compound	symmetry	system	method	remark	defect formation energy [eV]
Mg6CrNiO8	P4/mmm, #123	neutral magnesium vacancy defect (Vac_Mg) (site 2 of 3), vs. pure elements, 32 atoms/cell	r2SCAN+rVV10	-	2.55
MgCdZn2O4	I-42m, #121	neutral zinc antisite on the cadmium site (Zn_Cd), vs. pure elements, 32 atoms/cell	r²SCAN	-	-0.89
V3P	Pm-3n	neutral V vacancy, 32-atom cell, V-rich	r²SCAN	-	2.41
TaWGeSi3	P4mm	neutral Si vacancy (next to 1 Ge, 4 Si, 1 Ta and 4 W), 24-atom cell, from the pure elements	TM	doubtful: it includes the strain energy of another functional's geometry	3.69
Zr2Pd2Cu2GaAl	P-4m2, #115	neutral copper vacancy defect (Vac_Cu), vs. pure elements, 32 atoms/cell	optPBE-vdW	doubtful: it includes the strain energy of another functional's geometry	0.36
CdHg4Te5	I-4	neutral Cd-on-Te antisite (next to 4 Hg), 30-atom cell, from the pure elements	SevenNet-0 (machine-learned potential)	-	0.66
half-Heusler LiAlSi	-	neutral silicon antisite on the aluminum site (Si_Al), vs. pure elements, 48 atoms/cell	optB86b-vdW	doubtful: it includes the strain energy of another functional's geometry	1.17
NiSbO2	C2221, #20	neutral antimony vacancy defect (Vac_Sb), vs. pure elements, 32 atoms/cell	r2SCAN+rVV10	doubtful: it includes the strain energy of another functional's geometry	0.38
MnCoB2	Pmc21, #26	neutral boron vacancy defect (Vac_B) (site 1 of 2), vs. pure elements, 32 atoms/cell	r²SCAN	-	0.87
ordered CdS0.5Te0.5	I-42d, #122	neutral tellurium antisite on the sulfur site (Te_S), vs. pure elements, 40 atoms/cell	PBEsol	-	0.60
SrLaRu2Si2	P4mm, #99	neutral ruthenium vacancy defect (Vac_Ru), vs. pure elements, 24 atoms/cell	HSE06	doubtful: it includes the strain energy of another functional's geometry	2.77
Ca5MnP4	Cm, #8	neutral manganese antisite on the calcium site (Mn_Ca) (site 3 of 5), vs. pure elements, 30 atoms/cell	PET-OMat-S (machine-learned potential)	not the ground state	2.76